La₂AuCu [#6]; PET-OMat-S (machine-learned potential); B_0: 53 GPa
Sn2GeSi [Pmm2]; PET-OMat-S (machine-learned potential); B_0: 48 GPa
ZrNb₂Mn [#71]; MACE-MPA-0 (machine-learned potential); B_0: 145 GPa
L21 TiPd₂In; HSE; B_0: 157 GPa
HgGaF₄ [#2]; HSE06+D3(BJ); B_0: 39 GPa
Y₂Ni₂Te [#187]; PET-OMat-S (machine-learned potential); B_0: 76 GPa
TiPdNiAu [#119]; EAM (force field); B_0: 137 GPa
LaZnCd [#194]; LDA; B_0: 59 GPa